Simulation summary

1. orthorhombic Ni$_6$In$_2$BiSb (space group Pmm2, no. 25): DFT (LDA) calculated band gap E$_g$ 0.0 eV
2. niobium gallium carbide MAX phase (space group P6$_3$/mmc, no. 194): DFT-PBE calculated band gap E$_g$ 0.0 eV